First-principles data

Rh in Fm-3m, cubic, cleavage fracture on a (111) plane decorated with Sn_Rh substitutional defects, 4.0 Sn atoms/nm² (1 per 4 primitive surface cells), charge-neutral supercell, cleaved between atomic layers 2.19 Å apart; RPBE on rescaled r2SCAN geometries (remark: not checked against measurements); relaxed cleavage energy (sum over both faces) 2.95 J/m2
Cu in Fm-3m, cleavage through a sheet of In on Cu sites in the (100) plane, 3.92 In per nm² or 1 per 4 primitive cells of the plane, neutral cell, cut between atomic planes 1.79 Å apart; r2SCAN+rVV10 on r2SCAN geometries (remark: not checked against measurements); relaxed cleavage energy (sum over both faces) 3.26 J/m2
Fe in Im-3m, cleavage through a sheet of P on Fe sites in the (100) plane, 3.22 P per nm² or 1 per 4 primitive cells of the plane, neutral cell, cut between atomic planes 1.39 Å apart; RPBE on rescaled PBEsol geometries (remark: not checked against measurements); relaxed cleavage energy (sum over both faces) 3.88 J/m2
Mo in Im-3m, cubic, cleavage fracture on a (100) plane decorated with Rh_Mo substitutional defects, 2.52 Rh atoms/nm² (1 per 4 primitive surface cells), charge-neutral supercell, cleaved between atomic layers 1.58 Å apart; r2SCAN+rVV10 on r2SCAN geometries (remark: not checked against measurements; r2SCAN probably overstates the clean faces' magnetism); relaxed cleavage energy (sum over both faces) 6.72 J/m2
tantalum silicide TaSi2 in P6222, hexagonal, decohesion between adjacent (0001) planes, C40 structure, cleaved between layers 2.19 Å apart, both surfaces terminated by Ta and Si; r2SCAN+rVV10 on r2SCAN geometries (remark: not checked against measurements); relaxed cleavage energy (sum over both faces, 1×1 cell) 5.55 J/m2; ideal work of separation W_sep to create two unrelaxed surfaces 5.82 J/m2; maximum traction under rigid separation (estimated at the r2SCAN peak-traction opening) 40.5 GPa
iridium silicide IrSi in Pnma, orthorhombic, decohesion between adjacent (001) planes, MnP-type structure, axes b < a < c, with a stepped cut in a cell of 5.54 × 6.50 Å; PBEsol on rescaled r2SCAN geometries (remark: not checked against measurements; may be of another magnetic state); relaxed cleavage energy (sum over both faces, most stable structure found in r2SCAN) 4.57 J/m2